First-principles data

With transition-state theory with Eckart tunneling on r2SCAN-D4//ωB97X-D3(BJ), we obtain for the gas-phase ligand exchange Ni(CH2CHCH2)Cp + SiH3N(CH3)2 → Ni(N(CH3)2)Cp + SiH3CH2CHCH2 (remark: not checked against measurements; needs a change of spin, so may be far slower) a log10 of the high-pressure rate constant k∞ (cm³ molecule⁻¹ s⁻¹) on the triplet potential energy surface at T = 100 °C of -35.5, a log10 of the high-pressure rate constant k∞ (cm³ molecule⁻¹ s⁻¹) on the triplet potential energy surface at T = 200 °C of -31.3, a log10 of the high-pressure rate constant k∞ (cm³ molecule⁻¹ s⁻¹) on the triplet potential energy surface at T = 300 °C of -28.5 and a log10 of the high-pressure rate constant k∞ (cm³ molecule⁻¹ s⁻¹) on the triplet potential energy surface at T = 400 °C of -26.5.

With r2SCAN+rVV10, we obtain for Ag on Se's site in free-standing monolayer 2H-MoSe2 (remark: not checked against measurements) a formation energy when neutral (from fcc Ag and solid Se) of 3.28 eV.

With r2SCAN+rVV10, we obtain for Ti-substituted ZrO2 (monoclinic, P21/c) with a Ti cation fraction of 6.25% (epitaxially strained to the (111) plane of the polar phase at 0% biaxial strain, in its own lowest-energy orientation, single Zr30Ti2O64 SQS) (remark: the monoclinic phase is strongly distorted) an effective number of nearest neighbors of Ti of 5.2, a mean bond length at Ti sites of 1.960 Å, an effective number of nearest neighbors of Zr of 6.2, a mean bond length at Zr sites of 2.127 Å, an effective number of nearest neighbors of O of 3.1 and a mean bond length at O sites of 2.117 Å.

Calculations on the reaction RuO(tmm)* → RuO* + tmm* on Ru(10-15) (tmm: trimethylenemethane) with harmonic transition-state theory on r2SCAN+rVV10//rev-vdW-DF2 (remark: the same calculation in rev-vdW-DF2 missed its lab check on barriers) yield a log10 k_fwd (s⁻¹) at 200 °C of 5.5, a log10 k_fwd (s⁻¹) at 300 °C of 6.9, a log10 k_fwd (s⁻¹) at 400 °C of 7.8 and a common logarithm of the rate constant of the back reaction in s⁻¹ per site, at 300 °C and unit coverages of 6.9.

Calculations on the reaction [C4H10O3Si]H* + MoO2Cl2 → [C4H10O3Si]MoO2Cl* + HCl at a full inhibitor layer of butyltrihydroxysilane (bound by Si(nBu)(OH)3 + OH* → SiC4H11O3* + H2O; 3.6 per nm²), less one molecule per cell, on a-Al2O3 slab with 7.2 surface OH per nm² (supercell area 1.11 nm², p_gas = 10 Pa) with transition-state theory on rev-vdW-DF2//r2SCAN+rVV10 (remark: not checked against measurements; an unconfirmed saddle; one patch of a glass that a learned potential made; the reference layer relaxed to a lower form; the slab has a lower form; with estimated vibrations) yield a log10(k/s⁻¹) from the adsorbed state at 400 °C of 5.1.

With ωB97X-D3(BJ), we obtain for the product complex of the gas-phase protolysis Al(N(CH3)2)3 + CH3OH → Al(N(CH3)2)2(CH3O) + HN(CH3)2 (multiplicity: singlet) a distance between the Al and N atoms whose bond is broken in the reaction of 2.03 Å, a Mayer bond index of the Al-N bond that the reaction cleaves of 0.57, a distance between the H and O atoms whose bond is broken in the reaction of 2.79 Å, a Mayer bond index of the H-O bond that the reaction cleaves of 0.00, an Al–O distance (bond formed in the reaction) of 1.74 Å and a MBO of the Al–O bond that forms in the reaction of 1.05.

Calculations on cubic nickel monoaluminide in Pm-3m, cubic (pure shear stress on the (110) plane in the [1-11] direction) with r²SCAN yield an initial shear modulus of 55 GPa.

Calculations on the reaction Sn* + Hacnac(g) → Sn(acnac)* + H* (on O) (acnac = 4-iminopent-2-en-2-olate) at a top Sn atom (originally bonded to 5 O) on clean rutile SnO2(110) surface (1.29 nm² supercell) with rev-vdW-DF2//r2SCAN+rVV10 (remark: not checked against measurements; sensitive to the slab's thickness) yield a reaction energy of the ligand's uptake of -2.51 eV.